DFT results

SnPt2Y (10-10) (No. 194), slab thickness = 7.8 Å | HISS | theoretical energy band gap: 0.00 eV
PtCo2FeN (No. 123) | r2SCAN | cell length a: 3.764 Å | unit-cell edge length c: 3.898 Å
Pt2YCa (No. 123) | PBEsol | D(E) averaged from about 0.4 eV below to about 0.4 eV above EF: 0.418 states/eV per atom
Au3Pd4Sc (100) (No. 139), slab thickness = 8.2 Å | PBEsol | surface energy: 1.61 J m-2
Mn2TaTi3 (101) (No. 123), slab thickness = 11.3 Å | r2SCAN | D(E) averaged from about 0.2 eV below to about 0.2 eV above EF: 0.790 states/eV per atom | spin polarization P close to the Fermi level: -6.86 % | maximum site-projected spin moment: 4.173 μB
CrAsSe (No. 29), neutral point defect Se_Cr, 24-atom cell, chemical potentials of the pure elements | r2SCAN | formation energy: 2.56 eV
PtTa (No. 123) | BEEF-vdW (remark: doubtful: it includes the strain energy of another functional's geometry) | enthalpy of formation: -0.58 eV atom⁻¹
NiFe4Mn2 (No. 44) | MEAM (force field) | V/N: 11.9 Å^3/atom
Ga2MgCa (No. 123), point defect Al_Mg, substitution level 1/8 | vdW-DF-cx (remark: doubtful: it includes the strain energy of another functional's geometry) | substitutional energy: 0.32 eV
HgNaRb2F6 (No. 87), point defect Ba_Rb, substitution level 1/6 | PET-OMat-S (machine-learned potential) | substitutional energy: -5.20 eV
Sr2Pt3AuGa4 (C222) | r2SCAN+SOC | D(E) averaged from about 0.4 eV below to about 0.4 eV above EF: 0.467 states/eV per atom
SnCdK2 (No. 63), neutral point defect Sn_Cd, 32-atom cell, chemical potentials of the pure elements | r2SCAN+D3(BJ) | formation energy: 0.46 eV